Crystal  Symmetry  Case  Functional  Remark  Result
orthorhombic Li₂MnO₄Si  Fmm2, orthorhombic  -  r2SCAN  -  magnetic moment 0.00 μB/atom
orthorhombic Fe₃Mn₂Ni₇  Fmmm, orthorhombic  +1% biaxial strain in the (001) plane, other dimensions held  LDA  -  magnetic moment 1.41 μB/atom
trigonal ordered MgS₀.₈₇₅Se₀.₁₂₅  P3m1, trigonal  -1% uniaxial strain along [1-100]  PBE  -  mean strain normal to the load axis 0.337 %
NbTeF2  P4/mmm  -  PBE  doubtful  lowest zone-centre optic mode frequency (negative when imaginary) 77.23 1/cm
tetragonal N₁₁Si₆Y₃  P4bm, tetragonal  -  HSE06@PBE  -  calculated direct gap Eg,dir 4.511 eV
cubic AlNi₂O₄  Fd3̄m, cubic  -  PBE  -  modulus of rigidity (Hill average) 45.77 GPa; modulus of elasticity (Hill average) 127.5 GPa; C11 222.7 GPa; C12 185.5 GPa; C44 82.26 GPa; largest on-site spin moment 1.205 μ_B
CaIn2Si2  P4mm  -  MACE-MPA-0 (machine-learned potential)  -  cell volume per atom 28.4 Å^3/atom
Zr4MgGeC2  P-6m2  -  PET-MAD-S 1.6 (machine-learned potential)  -  E_f -0.75 eV per atom